Computed values

NH₂ adsorbed on hydroxylated wurtzite ZnO(0001) with 5.6 bridging OH per nm², non-dissociative adsorption, θ = 0.92 nm⁻² by r2SCAN+rVV10 (remark: the gap nearly closes, so it's sensitive to the cell and method; the slab has an unscreened polarization field) -> shortest bond length between an N atom of the adsorbate and an Zn atom of the surface 2.06 Å, maximum adsorption-induced N–H bond length change -0.007 Å